Calculated properties

Formula	Method	Remark	Harmonic Gibbs free energy of adsorption at 10 Pa and 200 °C [eV]	Harmonic Gibbs free energy of adsorption at 10 Pa and 300 °C [eV]	Harmonic Gibbs free energy of adsorption at 10 Pa and 400 °C [eV]
HN(CH₃)₂ adsorbed on the Rh (111) facet	rev-vdW-DF2	this method missed its lab check on binding energies	-0.10	0.16	0.41
SiBr3Cl adsorbed on Si-terminated hexagonal MoSi2(10-11)	optB88-vdW//rev-vdW-DF2	the same calculation in rev-vdW-DF2 missed its lab check on binding energies	0.66	0.92	1.18
CF₄ adsorbed on the Ru (0001) facet	optB88-vdW//rev-vdW-DF2	the same calculation in rev-vdW-DF2 missed its lab check on binding energies	0.83	1.03	1.23
SiH₂I₂* on Si-terminated TiSi₂(021) (C49 phase, cell with a < c < b)	rev-vdW-DF2	this method missed its lab check on binding energies	0.80	1.05	1.30
ZnI₂ adsorbed on the Mo (110) facet	r2SCAN+rVV10//rev-vdW-DF2	the same calculation in rev-vdW-DF2 missed its lab check on binding energies; a bond is so stretched that an adsorbate may be little more than its pieces; some starts fell apart, so it may be short-lived	-2.76	-2.51	-2.27
AlBrCl₂ adsorbed on the Al-terminated (110) surface of γ-TiAl	r2SCAN+rVV10//rev-vdW-DF2	the same calculation in rev-vdW-DF2 missed its lab check on binding energies; the slab's lower magnetic state isn't used	-0.84	-0.58	-0.32
Al(CH₃CH(CH₂)CH₃)3 on Al-terminated RuAl(100)	optB88-vdW//rev-vdW-DF2	the same calculation in rev-vdW-DF2 missed its lab check on binding energies	-0.13	0.19	0.50
CH₃CCH adsorbate on the Al/Rh-terminated RhAl(110) facet	rev-vdW-DF2	this method missed its lab check on binding energies	-1.00	-0.74	-0.48